Calculated properties

Formula  Space group  Theory  Formation enthalpy [eV/atom]
HfWN₂  P6̄m2, no. 187  DFT-PBE  -0.87